| formula | system | theory | remark | result |
|---|---|---|---|---|
| OC(O)CFO(ads) → CFC(O)O(ads) + O(ads) on the Ir(100) surface | - | RPBE//rev-vdW-DF2 | - | forward activation barrier from the adsorbed reactant 1.25 eV |
| NiCl2* scission to NiCl* + Cl* over Ni-terminated δ-phase Ni2Si (100) (lattice axes b < a < c) carrying 3.8 preadsorbed N(CH3)2 per nm² | A = 1.05 nm² | optB88-vdW//rev-vdW-DF2 | the same calculation in rev-vdW-DF2 missed its lab check on clean surfaces' barriers; the surface itself rearranges; the layer rearranges into a higher form than its reference, and a lower one may exist | forward activation barrier from the adsorbed reactant 0.08 eV; saddle-point energy with respect to the gaseous reactant -3.19 eV; coverage-induced shift of the transition-state energy from its clean-surface value, both relative to the gas phase 0.35 eV |
| the reaction CH2CCHCHCHCCH* → CHCCHCHCHCCH* + H* on Rh(100) | - | rev-vdW-DF2 | this method missed its lab check | forward activation barrier from the adsorbed reactant 0.24 eV; saddle-point energy with respect to the gaseous reactant -6.34 eV |
| *HCOOH → *CHOH + *O on CH3*-precovered Ru(0001), 5.9 CH3* nm⁻² | A = 1.02 nm² | optB88-vdW//rev-vdW-DF2 | the same calculation in rev-vdW-DF2 missed its lab check on clean surfaces' barriers | forward activation barrier from the adsorbed reactant 0.95 eV; coverage-induced shift of the transition-state energy from its clean-surface value, both relative to the gas phase 0.31 eV |
| *CH3CHCH → *CH2CHCH + *H on NiAl(100) (Al-terminated) | - | rev-vdW-DF2 | this method missed its lab check | forward activation barrier from the adsorbed reactant 0.98 eV |
| elementary step CHCN* → CH* + CN* on RuAl(110) with mixed Al/Ru termination | - | rev-vdW-DF2 | this method missed its lab check | forward activation barrier from the adsorbed reactant 0.49 eV |
| decomposition of SiH3OC(CH3)(CHC(CH3)(O))* into SiH2OC(CH3)(CHC(CH3)(O))* and H* on the Ni/Si termination of NiSi(010) (b < a < c axis convention) | - | optB88-vdW//rev-vdW-DF2 | the same calculation in rev-vdW-DF2 missed its lab check; a lower, chelated state may have been missed; the barrier may be too low, as DFT didn't follow the whole path | forward activation barrier from the adsorbed reactant 0.14 eV |
| bond-breaking step that turns adsorbed CH3CH(CH3)O into adsorbed CH3C(CH3)O plus hydrogen adatom on Si/Ti-terminated Ti5Si3(0001) | - | r2SCAN+rVV10//rev-vdW-DF2 | the same calculation in rev-vdW-DF2 missed its lab check; run without spin, with rev-vdW-DF2's change with spin added; the program warned about an electronic state; the barrier may be too low, as DFT didn't follow the whole path | forward activation barrier from the adsorbed reactant 1.13 eV |
| the reaction Co(tmeda)Cl2* → Co(CH3N(CH2)CH2CH2N(CH3)CH3)Cl2* + H* on Co/Si-terminated CoSi(100) precovered with 10.2 H per nm² | 1.56 nm² cell, tmeda: tetramethylethylenediamine | rev-vdW-DF2 | this method missed its lab check on clean surfaces' barriers | forward activation barrier from the adsorbed reactant 1.83 eV; saddle-point energy with respect to the gaseous reactant 0.34 eV |
| splitting of surface-bound SiBrI3 into surface-bound SiI3 and one bromine adatom on the molybdenum/silicon-terminated (110) face of tetragonal MoSi2 | - | r2SCAN+rVV10//rev-vdW-DF2 | the same calculation in rev-vdW-DF2 missed its lab check; the barrier may be too low, as DFT didn't follow the whole path | forward activation barrier from the adsorbed reactant 0.40 eV; saddle-point energy with respect to the gaseous reactant -2.64 eV |
| the reaction C2* → 2 C* on Al/Cu-terminated θ-CuAl2(101) | - | RPBE//rev-vdW-DF2 | the surface itself rearranges | forward activation barrier from the adsorbed reactant 1.60 eV |
| reaction Mo(PhEt)2* → Mo(cyclo[C(CHCH3)CHCHCHCHCH])(PhEt)* + H* on Mo(321) | PhEt: ethylbenzene | r2SCAN+rVV10//rev-vdW-DF2 | the same calculation in rev-vdW-DF2 missed its lab check; an adsorbate's ring lies on the surface, and has nearly left its metal | forward activation barrier from the adsorbed reactant 0.43 eV |
| the reaction Ta(CH3)3Cl2* → Ta(CH2)(CH3)2Cl2* + H* on Al-terminated Al3Ta(110) precovered with 7.2 CH3 per nm² | 1.4 nm² cell | RPBE//rev-vdW-DF2 | the layer has a lower arrangement that the search missed; a lower path may have been missed; the reactant is unbound in this method, so this means little | forward activation barrier from the adsorbed reactant 2.82 eV |
| the reaction WF6* → WF5* + F* on Si-terminated tetragonal WSi2(112) precovered with 18.5 W per nm² | 1.24 nm² cell | rev-vdW-DF2 | this method missed its lab check on clean surfaces' barriers; an adsorbed state may be short-lived; it may split as it lands; the layer is metastable; only an estimate, as no saddle converged | forward activation barrier from the adsorbed reactant 0.03 eV |
| cleavage of Si3H8* into SiH3SiHSiH3* + H* on a Mo3Si(110) slab terminated by Si and pre-covered by 3.0 CO per nm² | A = 1.35 nm² | RPBE//rev-vdW-DF2 | it may split as it lands | forward activation barrier from the adsorbed reactant 0.53 eV |
| reaction HfCpCl2* → HfCl2* + (Cp)* on Si-terminated HfSi(210) (axes b < c < a) | - | RPBE//rev-vdW-DF2 | DFT didn't follow the whole path | forward activation barrier from the adsorbed reactant 1.54 eV |